Relaxed structures from a DFT study of interstitial O at the B core of the 90° Shockley partial in BAs (F-43m)

They can include metastable forms and reference structures, such as a clean host or a free molecule. Learned potentials proposed many of the starting structures, and made any amorphous part.

The defect in the dipole's cell (As288B288O, charge +1, net moment 1 μB), relaxed in r2SCAN:
577
Lattice="16.5858 -16.6472 0.0114 18.557 16.6472 -0.0169 0 0 13.5337" pbc="T T T"
As 17.314 -14.203 0.025
B 19.226 -13.493 0.025
As 13.283 -11.437 0.018
As 19.143 -11.422 0.018
B 15.235 -10.735 0.019
B 21.062 -10.703 0.013
As 9.283 -8.67 0.018
As 15.203 -8.653 0.014
As 21.036 -8.65 0.009
B 11.256 -7.954 0.004
B 17.161 -7.965 0.013
As 17.184 -5.889 0.011
As 22.988 -5.921 0.003
B 24.934 -5.268 0.019
B 7.246 -5.176 0.012
B 13.272 -5.173 0.006
B 19.148 -5.203 0.008
As 24.968 -3.215 0.029
As 7.159 -3.085 0.007
As 13.364 -3.087 0.004
As 19.235 -3.129 0.006
B 21.206 -2.45 -0.002
B 3.2 -2.427 0.025
B 15.38 -2.413 0.006
As 15.626 -0.339 0.014
B 0.965 0.355 0.034
B 17.597 0.354 0.001
As 17.815 2.427 0.004
As 29.993 2.378 0.017
As 6.443 2.489 0.004
B 25.828 3.017 0.035
B 19.8 3.12 0.003
B 31.932 3.131 0.011
B 14.07 3.214 -0.001
As 25.852 5.138 0.016
As 14.108 5.249 0.002
As 19.899 5.196 0.004
B 16.044 5.916 0.001
B 21.879 5.877 0.008
B 27.841 5.851 0.006
As 10.248 7.962 -0.007
As 16.062 7.97 0.003
As 21.906 7.962 0.006
B 12.188 8.624 0.013
B 18 8.664 0.001
B 23.873 8.655 0.011
As 12.181 10.666 0.03
As 17.974 10.732 0
As 23.849 10.75 0.004
B 14.102 11.366 -0.005
B 19.91 11.434 0.001
As 19.826 13.509 0.002
B 15.936 14.176 -0.007
B 26.907 -2.588 0.108
As 2.961 -0.337 0.065
B 6.564 0.389 0.065
B 12.012 0.554 0.13
O 10.654 0.399 0.249
As 27.214 -0.592 0.41
B 9.584 0.521 1.13
As 29.487 -0.56 1.544
As 10.298 -2.986 1.599
As 9.253 2.577 1.571
B 7.354 5.962 1.649
As 14.4 -14.212 1.712
B 16.325 -13.498 1.716
As 16.231 -11.426 1.71
As 22.027 -11.396 1.698
B 12.254 -10.777 1.708
B 18.167 -10.729 1.709
As 12.236 -8.663 1.701
As 18.135 -8.658 1.704
As 23.927 -8.653 1.68
B 8.291 -7.958 1.711
B 14.213 -7.966 1.706
B 20.078 -7.963 1.702
B 25.873 -8.015 1.695
As 25.874 -5.984 1.704
As 14.235 -5.872 1.706
As 20.098 -5.899 1.7
As 8.287 -5.83 1.7
B 16.22 -5.193 1.704
B 22.048 -5.222 1.696
B 10.279 -5.113 1.654
As 22.118 -3.155 1.696
As 4.225 -3.104 1.721
As 16.311 -3.114 1.706
B 29.7 -2.587 1.696
B 24.07 -2.496 1.713
B 6.177 -2.367 1.738
B 12.406 -2.358 1.677
B 18.3 -2.426 1.698
As 18.51 -0.353 1.69
As 24.246 -0.411 1.681
B 20.505 0.342 1.666
B 33.22 0.348 1.686
B 14.768 0.368 1.735
As 14.932 2.447 1.701
As 20.758 2.412 1.688
As 3.619 2.457 1.714
B 28.87 2.985 1.704
B 16.888 3.131 1.7
B 22.79 3.077 1.691
B 5.497 3.197 1.696
B 11.172 3.234 1.662
As 28.828 5.125 1.696
As 16.979 5.202 1.696
As 22.865 5.169 1.696
As 11.198 5.271 1.683
B 24.863 5.837 1.717
B 13.141 5.914 1.692
B 18.938 5.893 1.696
As 13.154 7.958 1.703
As 18.969 7.969 1.695
As 24.878 7.959 1.703
B 15.088 8.647 1.695
B 20.925 8.663 1.696
As 15.069 10.704 1.696
As 20.904 10.746 1.695
B 16.989 11.414 1.692
B 22.856 11.456 1.698
As 16.912 13.483 1.687
B 18.82 14.199 1.692
As 18.602 16.291 1.701
B 27.804 -5.329 1.752
As 27.8 -3.3 1.797
As 12.828 -0.302 1.778
B 3.922 0.377 1.781
As 26.742 2.315 1.775
As 5.974 -0.27 1.887
B 26.199 0.282 1.938
As 9.807 -0.25 3.1
B 9.391 -2.31 3.313
As 32.269 -0.384 3.344
B 23.315 0.303 3.344
B 30.23 0.31 3.316
B 8.325 3.301 3.281
As 8.317 5.314 3.33
As 17.319 -14.202 3.408
B 19.229 -13.488 3.413
As 13.278 -11.444 3.398
As 19.143 -11.423 3.402
B 15.232 -10.741 3.399
B 21.064 -10.72 3.397
As 9.28 -8.676 3.4
As 15.202 -8.658 3.396
As 21.034 -8.665 3.392
B 17.161 -7.968 3.395
B 22.967 -7.986 3.379
B 11.249 -7.947 3.388
As 17.185 -5.893 3.393
As 22.974 -5.946 3.386
As 11.258 -5.826 3.373
B 24.916 -5.325 3.39
B 13.258 -5.161 3.399
B 19.147 -5.204 3.391
B 7.303 -5.108 3.402
As 24.933 -3.305 3.395
As 30.637 -3.213 3.407
As 13.32 -3.068 3.406
As 19.233 -3.132 3.388
As 7.284 -2.973 3.399
B 3.184 -2.432 3.405
B 15.358 -2.406 3.401
B 21.196 -2.448 3.385
As 21.366 -0.371 3.37
As 2.944 -0.341 3.426
As 15.604 -0.333 3.444
B 0.974 0.358 3.397
B 11.785 0.39 3.405
B 17.602 0.354 3.411
As 17.819 2.427 3.391
As 23.724 2.364 3.412
As 29.962 2.386 3.377
As 12.029 2.469 3.365
As 6.45 2.562 3.406
B 13.983 3.135 3.383
B 19.806 3.118 3.384
B 31.92 3.12 3.379
As 25.846 5.131 3.434
As 14.067 5.201 3.385
As 19.903 5.197 3.385
B 27.84 5.843 3.396
B 10.25 5.949 3.372
B 16.017 5.887 3.385
B 21.886 5.88 3.386
As 10.253 7.98 3.383
As 16.048 7.951 3.386
As 21.916 7.973 3.386
B 12.194 8.628 3.399
B 17.989 8.652 3.386
B 23.89 8.676 3.391
As 12.188 10.662 3.419
As 17.968 10.724 3.384
As 23.882 10.787 3.386
B 14.1 11.377 3.395
B 19.903 11.426 3.385
As 19.817 13.501 3.383
B 15.933 14.179 3.377
B 26.829 -2.6 3.504
B 25.818 3.009 3.476
B 6.911 0.57 3.711
As 26.519 -0.596 3.809
B 8.557 0.561 4.457
As 24.236 -0.57 4.926
As 9.183 2.527 4.943
B 33.209 0.347 5.049
B 7.362 5.96 5.044
As 14.384 -14.215 5.091
B 16.317 -13.504 5.097
As 16.226 -11.431 5.094
As 22.029 -11.387 5.098
B 12.278 -10.745 5.09
B 18.163 -10.734 5.093
As 18.131 -8.664 5.088
As 23.932 -8.651 5.071
As 12.251 -8.648 5.081
B 8.288 -7.963 5.093
B 14.221 -7.958 5.086
B 20.072 -7.973 5.084
B 25.874 -7.999 5.086
As 25.875 -5.965 5.094
As 14.241 -5.872 5.083
As 20.089 -5.914 5.082
As 8.288 -5.84 5.09
B 27.808 -5.313 5.122
B 16.224 -5.194 5.084
B 22.034 -5.247 5.077
B 10.274 -5.124 5.073
As 22.089 -3.197 5.076
As 4.214 -3.12 5.088
As 16.316 -3.118 5.083
As 10.29 -3.007 5.054
B 24.028 -2.584 5.072
B 29.659 -2.51 5.086
B 6.149 -2.366 5.089
B 18.306 -2.426 5.081
B 12.342 -2.349 5.114
As 18.52 -0.352 5.091
As 29.476 -0.414 5.055
B 20.495 0.347 5.071
B 3.829 0.374 5.125
B 14.593 0.372 5.132
As 14.894 2.438 5.084
As 20.746 2.419 5.081
As 3.623 2.463 5.094
B 16.869 3.121 5.077
B 22.76 3.099 5.083
B 28.952 3.089 5.096
B 5.508 3.216 5.102
B 11.128 3.17 5.054
As 11.177 5.229 5.061
As 16.969 5.195 5.077
As 22.854 5.183 5.083
As 28.877 5.178 5.084
B 13.122 5.894 5.077
B 18.933 5.887 5.076
B 24.849 5.86 5.101
As 13.148 7.944 5.086
As 18.966 7.963 5.076
As 24.873 7.968 5.087
B 15.085 8.634 5.077
B 20.923 8.656 5.078
As 15.072 10.689 5.077
As 20.902 10.739 5.075
B 16.989 11.414 5.075
B 22.852 11.445 5.077
As 16.916 13.487 5.071
B 18.827 14.2 5.074
As 18.614 16.292 5.064
As 27.798 -3.28 5.158
As 5.783 -0.284 5.184
As 12.503 -0.261 5.219
As 26.988 2.348 5.164
B 27.529 0.304 5.326
As 8.656 -0.261 6.442
B 9.132 -2.325 6.678
As 21.452 -0.381 6.724
As 32.345 -0.377 6.748
B 23.5 0.303 6.697
B 30.406 0.305 6.716
As 23.765 2.373 6.743
B 8.341 3.254 6.676
As 8.319 5.282 6.725
As 17.317 -14.203 6.792
B 19.229 -13.493 6.794
As 13.282 -11.437 6.785
As 19.146 -11.422 6.786
B 15.234 -10.735 6.785
B 21.063 -10.703 6.782
As 9.282 -8.672 6.786
As 15.203 -8.654 6.78
As 21.038 -8.65 6.777
B 11.255 -7.958 6.772
B 17.161 -7.966 6.779
B 22.976 -7.968 6.765
As 17.185 -5.891 6.776
As 22.989 -5.921 6.772
As 11.272 -5.85 6.756
B 24.935 -5.269 6.785
B 7.254 -5.166 6.78
B 13.267 -5.173 6.774
B 19.149 -5.204 6.774
As 24.969 -3.216 6.795
As 30.639 -3.229 6.761
As 7.183 -3.074 6.776
As 13.349 -3.086 6.771
As 19.237 -3.132 6.771
B 21.208 -2.452 6.764
B 3.205 -2.427 6.793
B 15.366 -2.414 6.771
As 2.972 -0.337 6.833
As 15.589 -0.339 6.778
B 0.971 0.356 6.8
B 17.577 0.353 6.764
As 17.806 2.425 6.769
As 29.993 2.378 6.783
As 6.482 2.49 6.782
As 12.067 2.549 6.784
B 25.829 3.017 6.802
B 19.795 3.119 6.769
B 31.931 3.131 6.778
B 14.006 3.174 6.769
As 25.852 5.137 6.783
As 14.08 5.224 6.771
As 19.896 5.194 6.77
B 10.249 5.939 6.752
B 16.024 5.901 6.769
B 21.878 5.877 6.774
B 27.84 5.851 6.773
As 10.252 7.97 6.759
As 16.054 7.961 6.77
As 21.907 7.963 6.773
B 12.191 8.631 6.779
B 17.994 8.659 6.768
B 23.875 8.657 6.778
As 12.182 10.67 6.797
As 17.973 10.73 6.767
As 23.856 10.755 6.772
B 14.102 11.369 6.761
B 19.909 11.432 6.768
As 19.828 13.509 6.769
B 15.935 14.178 6.759
B 26.908 -2.588 6.874
B 6.722 0.396 6.861
B 11.604 0.568 7.054
As 27.213 -0.592 7.177
B 9.952 0.566 7.777
As 29.486 -0.559 8.311
As 9.328 2.539 8.308
B 10.28 -5.116 8.422
As 10.305 -2.996 8.366
B 12.394 -2.351 8.446
As 18.516 -0.354 8.441
As 24.248 -0.411 8.448
B 20.509 0.342 8.424
B 33.216 0.348 8.448
B 11.183 3.301 8.448
B 7.361 5.957 8.419
As 14.398 -14.212 8.477
B 16.323 -13.497 8.48
As 16.23 -11.425 8.475
As 22.033 -11.397 8.464
B 12.254 -10.777 8.476
B 18.166 -10.728 8.474
As 12.236 -8.664 8.469
As 18.135 -8.658 8.47
As 23.932 -8.656 8.45
B 8.291 -7.957 8.478
B 14.213 -7.968 8.472
B 20.077 -7.962 8.468
B 25.875 -8.012 8.463
As 25.875 -5.983 8.472
As 14.236 -5.875 8.469
As 20.098 -5.899 8.466
As 8.29 -5.831 8.468
B 27.804 -5.327 8.52
B 16.22 -5.195 8.468
B 22.048 -5.222 8.464
As 22.12 -3.155 8.463
As 4.232 -3.102 8.487
As 16.311 -3.117 8.465
B 29.7 -2.586 8.462
B 24.071 -2.497 8.48
B 6.188 -2.362 8.501
B 18.301 -2.427 8.46
As 12.742 -0.281 8.513
B 3.94 0.377 8.537
B 14.715 0.367 8.481
As 26.743 2.315 8.542
As 14.914 2.442 8.46
As 20.76 2.412 8.45
As 3.628 2.457 8.478
B 28.87 2.985 8.472
B 16.877 3.127 8.461
B 22.792 3.077 8.455
B 5.507 3.197 8.461
As 28.827 5.125 8.463
As 16.973 5.198 8.46
As 22.865 5.169 8.461
As 11.207 5.304 8.458
B 24.864 5.837 8.483
B 13.145 5.931 8.462
B 18.934 5.892 8.461
As 13.16 7.967 8.469
As 18.967 7.967 8.461
As 24.879 7.959 8.47
B 15.09 8.653 8.462
B 20.925 8.663 8.462
As 15.071 10.708 8.462
As 20.906 10.746 8.462
B 16.99 11.416 8.458
B 22.859 11.458 8.464
As 16.911 13.484 8.452
B 18.818 14.2 8.456
As 18.596 16.291 8.46
As 27.8 -3.299 8.564
As 6.004 -0.266 8.641
B 26.2 0.282 8.706
As 9.855 -0.229 9.834
B 8.35 3.258 10.037
B 22.968 -7.987 10.145
As 11.259 -5.821 10.14
B 21.196 -2.447 10.15
B 9.403 -2.291 10.069
As 21.366 -0.371 10.133
As 32.269 -0.384 10.11
B 23.315 0.304 10.109
B 30.23 0.31 10.083
As 17.825 2.428 10.147
As 29.962 2.386 10.144
As 12.045 2.484 10.13
B 19.81 3.119 10.145
B 31.92 3.12 10.145
As 19.905 5.198 10.149
As 8.33 5.288 10.091
B 10.251 5.958 10.144
As 17.968 10.725 10.15
As 19.815 13.5 10.146
B 15.933 14.179 10.143
As 17.317 -14.201 10.17
B 19.225 -13.486 10.171
As 13.278 -11.444 10.165
As 19.142 -11.422 10.165
B 15.232 -10.741 10.165
B 21.062 -10.719 10.159
As 9.28 -8.674 10.167
As 15.202 -8.658 10.162
As 21.034 -8.665 10.157
B 17.161 -7.968 10.161
B 11.25 -7.944 10.157
As 17.185 -5.893 10.158
As 22.974 -5.947 10.153
B 24.916 -5.325 10.158
B 13.261 -5.163 10.159
B 19.147 -5.203 10.156
B 7.305 -5.103 10.168
As 24.933 -3.305 10.163
As 30.637 -3.213 10.174
As 13.331 -3.072 10.159
As 19.234 -3.132 10.152
As 7.288 -2.965 10.166
B 3.179 -2.433 10.166
B 15.367 -2.407 10.16
As 2.928 -0.342 10.17
As 15.63 -0.335 10.167
B 0.964 0.358 10.151
B 11.826 0.402 10.196
B 17.616 0.354 10.152
As 23.724 2.364 10.178
As 6.456 2.558 10.166
B 25.818 3.009 10.243
B 13.995 3.144 10.152
As 25.846 5.132 10.2
As 14.073 5.209 10.151
B 27.84 5.844 10.164
B 16.021 5.891 10.152
B 21.887 5.881 10.151
As 10.251 7.985 10.154
As 16.05 7.954 10.151
As 21.917 7.974 10.151
B 12.194 8.631 10.166
B 17.991 8.654 10.152
B 23.891 8.677 10.157
As 12.188 10.664 10.186
As 23.883 10.789 10.152
B 14.1 11.379 10.161
B 19.902 11.426 10.15
B 26.829 -2.6 10.272
B 6.887 0.56 10.458
As 26.52 -0.596 10.577
B 8.523 0.543 11.191
As 24.234 -0.568 11.694
As 9.193 2.503 11.727
As 23.932 -8.657 11.834
As 12.251 -8.646 11.848
B 20.072 -7.972 11.85
As 14.244 -5.871 11.848
As 20.088 -5.913 11.849
B 16.226 -5.193 11.849
B 22.033 -5.245 11.843
B 10.278 -5.105 11.841
As 22.088 -3.195 11.842
As 16.321 -3.117 11.847
As 10.298 -2.969 11.82
B 24.027 -2.583 11.839
B 6.129 -2.368 11.848
B 18.308 -2.425 11.845
As 18.521 -0.351 11.849
As 29.477 -0.414 11.823
B 20.495 0.348 11.834
B 33.209 0.346 11.814
As 20.746 2.42 11.845
As 14.932 2.451 11.84
B 16.893 3.13 11.839
B 22.76 3.099 11.848
B 11.142 3.16 11.822
As 11.179 5.228 11.828
As 16.981 5.202 11.842
As 22.855 5.184 11.849
B 7.361 5.948 11.799
B 13.128 5.895 11.845
B 18.94 5.891 11.842
As 18.969 7.965 11.843
B 15.087 8.635 11.844
B 20.924 8.657 11.844
As 15.072 10.689 11.843
As 20.899 10.738 11.841
B 16.989 11.414 11.841
B 22.848 11.442 11.842
As 16.916 13.487 11.837
B 18.827 14.2 11.839
As 18.614 16.292 11.827
As 14.384 -14.216 11.857
B 16.316 -13.505 11.862
As 16.226 -11.43 11.86
As 22.023 -11.387 11.858
B 12.278 -10.744 11.857
B 18.163 -10.734 11.858
As 18.13 -8.664 11.854
B 8.291 -7.959 11.859
B 14.222 -7.957 11.852
B 25.872 -8 11.855
As 25.874 -5.966 11.863
As 8.29 -5.832 11.856
B 27.808 -5.314 11.89
As 27.798 -3.281 11.926
As 4.201 -3.125 11.851
B 29.659 -2.511 11.854
B 12.386 -2.348 11.873
As 5.709 -0.289 11.908
As 12.716 -0.273 11.894
B 3.779 0.377 11.869
B 14.708 0.373 11.858
As 26.988 2.348 11.931
As 3.61 2.465 11.851
B 28.952 3.089 11.863
B 5.497 3.218 11.855
As 28.878 5.179 11.851
B 24.85 5.861 11.867
As 13.148 7.946 11.852
As 24.874 7.971 11.853
B 27.53 0.304 12.094
As 8.428 -0.304 13.192
B 9.104 -2.332 13.447
B 8.316 3.242 13.438
B 22.975 -7.969 13.528
As 11.274 -5.84 13.521
As 30.639 -3.23 13.529
As 21.446 -0.379 13.492
As 32.348 -0.377 13.516
B 23.495 0.304 13.465
B 30.408 0.304 13.484
As 23.762 2.374 13.51
As 12.16 2.599 13.522
As 8.306 5.278 13.487
B 10.243 5.922 13.517
